First-principles data

Crystal	Case	Functional	Remark	Quadrupole coupling C_Q of ⁷¹Ga [MHz]
amorphous InGaZnO4 (cooled at 3 K/ps)	Ga atom (bonded to 4 O; 2.99 Å from the defect) at an O vacancy holding one H (charge -1; as H on metal; the missing O was bonded to 2 In and 1 Zn; nearest metals In at 1.8 Å, In at 1.8 Å, Zn at 2.0 Å, Ga at 3.0 Å and Ga at 3.4 Å)	LAK on r2SCAN geometries	such values missed their lab check; a learned potential made the glass; metals trap two of the electrons, and in HSE06 such forms are almost never as stable as charge +1; the sign means little, as η is near 1	17.0